At the PBEsol on r2SCAN+rVV10 geometries level, a polar o-phase (Pca21) HfO2 (001) film with 4 layers of metal ions and vacuum on both sides (polarization along c, 1 F⁻ adsorbed on the positive surface and 1 O replaced by F on the negative surface per 26 Å² cell) (remark: not checked against measurements; rough, as the bare film leaves this phase) shows an E(modified film + released H2O) − E(bare film + consumed HF), per pair of charges added to the faces of -1.738 eV. According to PBEsol on r2SCAN+rVV10 geometries, a polar o-phase (Pca21) ZrO2 (100) film with 2 layers of metal ions and vacuum on both sides (polar axis along c, 2 H2O adsorbed on each surface per 26 Å² cell) (remark: the same calculation in r2SCAN+rVV10 missed its lab check; rough, as the bare film leaves this phase) has an average adsorption energy E_ads per H2O molecule, referenced to the clean slab (negative if favourable) of -1.183 eV. According to PBEsol on r2SCAN+rVV10 geometries, a polar o-phase (Pca21) Hf0.5Zr0.5O2 (011) film with 8 layers of metal ions and vacuum on both sides (Ps along c, interleaved Hf and Zr atomic layers, double-sided H2O adsorption, 2 per side per 37 Å² cell) (remark: the same calculation in r2SCAN+rVV10 missed its lab check; includes the effect of the field from its faces' net charge; it may have no barrier to the lower form; rough, as the bare film leaves this phase; only metastable) has an average adsorption energy E_ads per H2O molecule, referenced to the clean slab (negative if favourable) of -1.139 eV.